Computed values

ωB97X-D3(BJ) gives gaseous WCl5(SH) (name: pentachloro(sulfanyl)tungsten) a zero-point energy of 0.471 eV, a min. harmonic vib. freq. of 37 cm⁻¹ and a largest harmonic wavenumber of 2757 cm⁻¹. ωB97X-D3(BJ) predicts that gaseous Mo(MeCp) (name: (methylcyclopentadienyl)molybdenum) has a zero-point energy of 3.018 eV. ωB97X-D3(BJ) predicts that gaseous Ru(cod)(CO)3 (name: tricarbonyl(1,5-cyclooctadiene)ruthenium) has a zero-point energy of 5.736 eV. ωB97X-D3(BJ) predicts that gaseous SnMe3(OPh) (name: trimethyl(phenoxo)tin) has a zero-point energy of 5.554 eV. ωB97X-D3(BJ) gives gaseous W(OMe)⁻ (quintet, anion of: methoxotungsten) a zero-point energy of 1.090 eV, a min. harmonic vib. freq. of 30 cm⁻¹ and a largest harmonic wavenumber of 3005 cm⁻¹. ωB97X-D3(BJ) predicts that gaseous GeCl2(NMe2) (name: dichloro(dimethylamido)germanium) has a zero-point energy of 2.325 eV. ωB97X-D3(BJ) gives gaseous HfOF⁻ (singlet, anion of: fluorooxohafnium) a zero-point energy of 0.101 eV. ωB97X-D3(BJ) gives gaseous TiF(NMe2)⁺ (doublet, cation of: (dimethylamido)fluorotitanium) a zero-point energy of 2.300 eV. ωB97X-D3(BJ) predicts that gaseous Pd(CO)4⁺ (doublet, cation of: tetracarbonylpalladium) has a zero-point energy of 0.782 eV. ωB97X-D3(BJ) predicts that gaseous MoMeF4 (name: tetrafluoro(methyl)molybdenum) has a zero-point energy of 1.229 eV. ωB97X-D3(BJ) predicts that gaseous Al(NEtMe)3 (name: tris(ethylmethylamido)aluminium) has a zero-point energy of 9.117 eV. ωB97X-D3(BJ) predicts that gaseous B(SH)3⁻ (doublet, anion of: tris(sulfanyl)borane) (remark: the ion is at best metastable) has a zero-point energy of 0.850 eV, a min. harmonic vib. freq. of 152 cm⁻¹ and a largest harmonic wavenumber of 2743 cm⁻¹. ωB97X-D3(BJ) gives gaseous SiH2(OH)2⁺ (doublet, cation of: dihydroxysilane) a zero-point energy of 1.084 eV, a min. harmonic vib. freq. of 214 cm⁻¹ and a largest harmonic wavenumber of 3882 cm⁻¹. ωB97X-D3(BJ) gives gaseous MoOCl(OtBu) (name: (tert-butoxo)chlorooxomolybdenum) a zero-point energy of 3.552 eV. ωB97X-D3(BJ) gives gaseous HfCl2(OH)⁻ (singlet, anion of: dichloro(hydroxo)hafnium) a zero-point energy of 0.364 eV, a min. harmonic vib. freq. of 57 cm⁻¹ and a largest harmonic wavenumber of 3762 cm⁻¹. ωB97X-D3(BJ) predicts that gaseous OsCl4⁻ (quartet, anion of: osmium tetrachloride) has a zero-point energy of 0.127 eV, a min. harmonic vib. freq. of 50 cm⁻¹ and a largest harmonic wavenumber of 371 cm⁻¹. ωB97X-D3(BJ) predicts that gaseous NO (name: nitric oxide) has a zero-point energy of 0.126 eV and a harmonic vibrational frequency of 2035 cm⁻¹. ωB97X-D3(BJ) gives gaseous MoFCl (name: chlorofluoromolybdenum) a zero-point energy of 0.072 eV. ωB97X-D3(BJ) predicts that gaseous GeCl2(OMe)⁺ (singlet, cation of: dichloro(methoxo)germanium) has a zero-point energy of 1.247 eV, a min. harmonic vib. freq. of 73 cm⁻¹ and a largest harmonic wavenumber of 3212 cm⁻¹. ωB97X-D3(BJ) predicts that gaseous HfF2(NMe2)⁺ (singlet, cation of: (dimethylamido)difluorohafnium) has a zero-point energy of 2.360 eV. ωB97X-D3(BJ) gives gaseous RuHF3⁻ (quartet, anion of: trifluorohydridoruthenium) a zero-point energy of 0.329 eV, a min. harmonic vib. freq. of 152 cm⁻¹ and a largest harmonic wavenumber of 1948 cm⁻¹. ωB97X-D3(BJ) gives gaseous HfO (name: hafnium monoxide) a zero-point energy of 0.062 eV and a harmonic vibrational frequency of 1007 cm⁻¹. ωB97X-D3(BJ) predicts that gaseous GaMe2(NEt2) (name: (diethylamido)dimethylgallium) has a zero-point energy of 5.760 eV. ωB97X-D3(BJ) predicts that gaseous TiCl(NH2)2 (name: diamidochlorotitanium) has a zero-point energy of 1.365 eV, a min. harmonic vib. freq. of 108 cm⁻¹ and a largest harmonic wavenumber of 3650 cm⁻¹. ωB97X-D3(BJ) gives gaseous SiClI⁻ (doublet, anion of: chloroiodosilylene) a zero-point energy of 0.050 eV. ωB97X-D3(BJ) predicts that gaseous Ta(OMe)4 (name: tetramethoxotantalum) has a zero-point energy of 4.551 eV. ωB97X-D3(BJ) predicts that gaseous HfCl3⁺ (singlet, cation of: hafnium trichloride) has a zero-point energy of 0.102 eV. ωB97X-D3(BJ) gives gaseous Cu(N2) (name: (dinitrogen)copper) a zero-point energy of 0.160 eV. ωB97X-D3(BJ) gives gaseous SnH(SiH3)⁻ (doublet, anion of: hydrido(silyl)tin) a zero-point energy of 0.775 eV, a min. harmonic vib. freq. of 153 cm⁻¹ and a largest harmonic wavenumber of 2100 cm⁻¹. ωB97X-D3(BJ) predicts that gaseous GeFI⁺ (doublet, cation of: fluoroiodogermylene) has a zero-point energy of 0.064 eV. ωB97X-D3(BJ) predicts that gaseous SiF(OH)2 (name: fluorodihydroxosilicon) has a zero-point energy of 0.839 eV, a min. harmonic vib. freq. of 163 cm⁻¹ and a largest harmonic wavenumber of 3917 cm⁻¹. ωB97X-D3(BJ) gives gaseous CF3CH2CF3⁺ (doublet, cation of: 1,1,1,3,3,3-hexafluoropropane) a zero-point energy of 1.508 eV.